Computed values

Task: estimate the HSE06 (partly with r²SCAN force constants) + T-matrix and Boltzmann transport result for an interstitial Ti atom in c-boron nitride (neutral, 1e20 defects/cm³) (remark: the same calculation in r2SCAN missed its lab check; from a small supercell, whose images affect the defect strongly).
Answer: lattice thermal conductivity at 300 K (with only the defect's force-constant change, as if it had no mass) 370 W/(m K)

Q: What does HSE06 (partly with r²SCAN force constants) + T-matrix and Boltzmann transport give for an interstitial O atom in w-indium nitride (charge +1, 1 unpaired electron, no free-carrier scattering, 1e20 defects/cm³) (remark: the same calculation in r2SCAN missed its lab check on dopants that give free carriers; the defect's scattering is probably a little low; leaves out scattering by the defect's spin or reorientation; from a small supercell, whose images affect the defect strongly; rough, as an atom is too loosely held to be harmonic)?
A: The lattice thermal conductivity at 300 K (perpendicular to c) is 65.1 W/(m K) and the lattice thermal conductivity at 300 K (along c) is 66.5 W/(m K).

Q: What does r²SCAN + T-matrix and Boltzmann transport give for Nb substituting for Si in 4H-silicon carbide [P6₃mc] (4H polytype, quasi-cubic (k) Si site, neutral, 1 unpaired electron, 1e20 defects/cm³, averaged over directions) (remark: this method missed its lab check; leaves out scattering by the defect's spin or reorientation; rough, as its electronic state depends on the k-points; the force constants are rough)?
A: The lattice thermal conductivity at 300 K (free paths limited by boundaries to 20 nm) is 25.0 W/(m K), the lattice thermal conductivity at 300 K (free paths limited by boundaries to 100 nm) is 51.3 W/(m K) and the lattice thermal conductivity at 300 K (free paths limited by boundaries to 1000 nm) is 79.6 W/(m K).

Q: What does r²SCAN + T-matrix and Boltzmann transport give for N substituting for O in wurtzite zinc oxide [P6₃mc] (charge +1, 2 unpaired electrons, no free-carrier scattering, 1e20 defects/cm³, averaged over directions) (remark: this method missed its lab check on dopants that give free carriers; the defect's scattering is probably a little low; leaves out scattering by the defect's spin or reorientation; sensitive to a small gap between the defect's levels)?
A: The lattice thermal conductivity at 300 K (with only the defect's force-constant change) is 34.3 W/(m K).

Task: estimate the r²SCAN + T-matrix and Boltzmann transport result for Zr on Al's site in α-Al2O3 [R-3c] (neutral, 1 unpaired electron, averaged over directions) (remark: this method missed its lab check; leaves out scattering by the defect's spin or reorientation).
Answer: lattice thermal conductivity at 300 K (1e17 defects/cm³) 39.5 W/(m K), lattice thermal conductivity at 300 K (1e18 defects/cm³) 39.2 W/(m K), lattice thermal conductivity at 300 K (1e19 defects/cm³) 37.0 W/(m K), lattice thermal conductivity at 300 K (1e20 defects/cm³) 27.2 W/(m K) and lattice thermal conductivity at 300 K (1e21 defects/cm³) 12.6 W/(m K)

Q: What does PBEsol (partly with r²SCAN force constants) + T-matrix and Boltzmann transport give for Mn substituting for Ga in monoclinic gallium oxide (octahedral Ga site, charge +1, 3 unpaired electrons, no free-carrier scattering, 1e20 defects/cm³, averaged over directions) (remark: the same calculation in r2SCAN missed its lab check on dopants that give free carriers; the defect's scattering is probably a little low; leaves out scattering by the defect's spin or reorientation)?
A: The lattice thermal conductivity at 300 K (with only the defect's force-constant change) is 16.2 W/(m K).

Task: estimate the r²SCAN + T-matrix and Boltzmann transport result for an interstitial P atom in zinc-blende gallium arsenide (charge -1, no free-carrier scattering, 1e20 defects/cm³) (remark: this method missed its lab check on dopants that give free carriers; the defect's scattering is probably a little low).
Answer: lattice thermal conductivity at 300 K (with only the defect's force-constant change, as if it had no mass) 18.9 W/(m K)

Task: estimate the r²SCAN + T-matrix and Boltzmann transport result for K substituting for In in indium gallium zinc oxide [R3m] (ordered model, charge -2, no free-carrier scattering, 1e20 defects/cm³, averaged over directions) (remark: this method missed its lab check on dopants that give free carriers; the defect's scattering is probably a little low; the real, disordered material conducts heat much less well).
Answer: lattice thermal conductivity at 300 K (with only the defect's force-constant change) 19.6 W/(m K)

Task: estimate the HSE06 (partly with r²SCAN force constants) + T-matrix and Boltzmann transport result for Pb substituting for In in bixbyite indium oxide (C2-symmetric In site, charge +1, no free-carrier scattering) (remark: the same calculation in r2SCAN missed its lab check on dopants that give free carriers; the defect's scattering is probably a little low).
Answer: lattice thermal conductivity at 300 K (1e17 defects/cm³) 12.8 W/(m K), lattice thermal conductivity at 300 K (1e18 defects/cm³) 12.7 W/(m K), lattice thermal conductivity at 300 K (1e19 defects/cm³) 12.6 W/(m K), lattice thermal conductivity at 300 K (1e20 defects/cm³) 11.8 W/(m K) and lattice thermal conductivity at 300 K (1e21 defects/cm³) 8.74 W/(m K)

Task: estimate the HSE06 (partly with r²SCAN force constants) + T-matrix and Boltzmann transport result for Mn substituting for Ga in wurtzite gallium nitride (charge +2, 2 unpaired electrons, no free-carrier scattering, 1e20 defects/cm³) (remark: the same calculation in r2SCAN missed its lab check on dopants that give free carriers; the defect's scattering is probably a little low; leaves out scattering by the defect's spin or reorientation; the change in the bonds probably reaches beyond the atoms calculated; from a small supercell, whose images affect the defect strongly).
Answer: lattice thermal conductivity at 300 K (perpendicular to c) 162 W/(m K) and lattice thermal conductivity at 300 K (along c) 151 W/(m K)

Task: estimate the HSE06 (partly with r²SCAN force constants) + T-matrix and Boltzmann transport result for Co on Hf's site in monoclinic HfO2 [P21/c] (charge -2, 3 unpaired electrons, no free-carrier scattering, averaged over directions) (remark: the same calculation in r2SCAN missed its lab check on dopants that give free carriers; the defect's scattering is probably a little low; leaves out scattering by the defect's spin or reorientation; the host's anharmonic force constants fit less well than usual).
Answer: lattice thermal conductivity at 300 K (1e17 defects/cm³) 13.1 W/(m K), lattice thermal conductivity at 300 K (1e18 defects/cm³) 13.0 W/(m K), lattice thermal conductivity at 300 K (1e19 defects/cm³) 12.8 W/(m K), lattice thermal conductivity at 300 K (1e20 defects/cm³) 11.3 W/(m K) and lattice thermal conductivity at 300 K (1e21 defects/cm³) 6.52 W/(m K)

Q: What does HSE06 (partly with r²SCAN force constants) + T-matrix and Boltzmann transport give for Ir substituting for Si in zinc-blende Ge₀.₅Si₀.₅ (ordered model, charge +1, no free-carrier scattering) (remark: the same calculation in r2SCAN missed its lab check on dopants that give free carriers; from a small supercell, whose images affect the defect strongly; the real, disordered material conducts heat much less well)?
A: The lattice thermal conductivity at 300 K (1e17 defects/cm³) is 131 W/(m K), the lattice thermal conductivity at 300 K (1e18 defects/cm³) is 118 W/(m K), the lattice thermal conductivity at 300 K (1e19 defects/cm³) is 85.8 W/(m K), the lattice thermal conductivity at 300 K (1e20 defects/cm³) is 40.5 W/(m K) and the lattice thermal conductivity at 300 K (1e21 defects/cm³) is 13.2 W/(m K).

Q: What does PBEsol (partly with r²SCAN force constants) + T-matrix and Boltzmann transport give for Ni substituting for In in ZB indium arsenide (neutral, 3 unpaired electrons, 1e20 defects/cm³) (remark: the same calculation in r2SCAN missed its lab check; leaves out scattering by the defect's spin or reorientation; the change in the bonds probably reaches beyond the atoms calculated; from a small supercell, whose images affect the defect strongly; the host's gap nearly or wholly closes in this functional; sensitive to a small gap between the defect's levels)?
A: The lattice thermal conductivity at 300 K (free paths limited by boundaries to 20 nm) is 2.57 W/(m K), the lattice thermal conductivity at 300 K (free paths limited by boundaries to 100 nm) is 4.92 W/(m K) and the lattice thermal conductivity at 300 K (free paths limited by boundaries to 1000 nm) is 8.95 W/(m K).

Q: What does HSE06 (partly with r²SCAN force constants) + T-matrix and Boltzmann transport give for Ir substituting for Al in 2H-aluminum nitride (charge -1, 3 unpaired electrons, no free-carrier scattering, 1e20 defects/cm³, averaged over directions) (remark: the same calculation in r2SCAN missed its lab check on dopants that give free carriers; the defect's scattering is probably a little low; leaves out scattering by the defect's spin or reorientation)?
A: The lattice thermal conductivity at 300 K (with only the defect's force-constant change) is 167 W/(m K).

Q: What does r²SCAN + T-matrix and Boltzmann transport give for Fe substituting for Ga in cubic gallium antimonide (charge -1, 4 unpaired electrons, no free-carrier scattering) (remark: this method missed its lab check on dopants that give free carriers; the defect's scattering is probably a little low; leaves out scattering by the defect's spin or reorientation)?
A: The lattice thermal conductivity at 300 K (1e17 defects/cm³) is 36.2 W/(m K), the lattice thermal conductivity at 300 K (1e18 defects/cm³) is 36.0 W/(m K), the lattice thermal conductivity at 300 K (1e19 defects/cm³) is 33.7 W/(m K), the lattice thermal conductivity at 300 K (1e20 defects/cm³) is 23.7 W/(m K) and the lattice thermal conductivity at 300 K (1e21 defects/cm³) is 10.4 W/(m K).

Q: What does r²SCAN + T-matrix and Boltzmann transport give for interstitial Pt in zinc-blende InP [F-43m] (neutral) (remark: this method missed its lab check; rough, as an atom is too loosely held to be harmonic)?
A: The lattice thermal conductivity at 300 K (1e17 defects/cm³) is 62.5 W/(m K), the lattice thermal conductivity at 300 K (1e18 defects/cm³) is 53.4 W/(m K), the lattice thermal conductivity at 300 K (1e19 defects/cm³) is 31.3 W/(m K) and the lattice thermal conductivity at 300 K (1e20 defects/cm³) is 11.2 W/(m K).